First-principles data

adsorbate-free Ru(0001), C atom (in C14H16Ru; bonded to H, 2 C and Ru, and to Ru of the surface) of reacted Ru(EtCp)2 (split into C14H16Ru (on Ru) and 2 × H (on Ru)), coverage 0.99 per nm²
functional: r2SCAN ΔSCF on r2SCAN+rVV10 geometries
remark: its lab check passed, but had no case like this; other products may be lower
C 1s core-level binding energy relative to EF (calibrated against one experimental peak): 284.43 eV

a-Si3N4 with 4.3 NH2/nm² and 4.3 NH/nm², C atom (in C9H10O2Ru; bonded to 2 H, C and Ru) of reacted RuCpEt(CO)2 (inserted into a surface Si-N bond), coverage 0.86 per nm²
functional: PBEsol ΔSCF on r2SCAN+rVV10 geometries
remark: its lab check passed, but had no case like this; one small patch, and a learned potential made the glass; the surface is metastable, as it has a lower form; other products may be lower
EB(C 1s) (adsorbate-free surface E_vac = 0, calibrated to one experimental line): 287.53 eV